Calculated properties

formula, space group, system, theory, remark, step-edge dipole p_step per unit cell along the step (positive if the work function drops) [D]
nickel monoaluminide, Pm-3m, "[001] step on the (110) surface, unreconstructed single-layer step, vicinal (430) surface, terrace width 14.2 Å, most stable edge termination in PBEsol at mid-range chemical potentials, lowest-coordinated atom 8-fold Al, excess of 0.5 Al atoms per period relative to bulk plus terraces", RPBE on rescaled PBEsol geometries, such dipoles came out smaller than the few measured ones, 0.241